Q: What does r2SCAN+rVV10 with HSE06 band edges give for Sb2S3(100) [Pnma] on CaMg2Sb2(0001) [P-3m1]?
A: The E_v(Sb2S3) - E_v(CaMg2Sb2) is -1.55 eV and the E_c(Sb2S3) - E_c(CaMg2Sb2) is -0.94 eV.

Task: estimate the r2SCAN with HSE06 band edges result for a Ti2Cu3/SiGe(100) Schottky junction (remark: this method failed its lab check).
Answer: electron barrier height 0.63 eV and hole barrier height 0.40 eV